{"compound": "Cr5Rh", "space_group": "Cmmm", "method": "DFT (r2SCAN)", "worst-axis ρ_0λ [×10⁻¹⁶ Ω m²]": 19.7, "transport spin polarisation [%]": 31}
{"compound": "MgAgAl3", "space_group": "P2_1/m", "method": "DFT (r2SCAN)", "imaginary dielectric function ε_2 (interband only) at 0.5 eV": 119, "imaginary dielectric function ε_2 (interband only) at 0.75 eV": 80, "imaginary dielectric function ε_2 (interband only) at 1 eV": 71, "imaginary dielectric function ε_2 (interband only) at 1.25 eV": 60, "imaginary dielectric function ε_2 (interband only) at 1.5 eV": 50, "imaginary dielectric function ε_2 (interband only) at 2 eV": 31}